DFT results

- one N₂ molecule on suspended monolayer h-BN containing a four-atom pore of one N and its three neighbours, edged by 6 atoms each terminated with one H, saddle-point configuration for penetration: r²SCAN+rVV10 average in-plane displacement of the opening's nearest atoms away from the guest 0.15 Å, maximal single-atom displacement in the host sheet 1.67 Å, deformation energy E_def of the sheet 0.58 eV, net spin moment 0.00 Bohr magnetons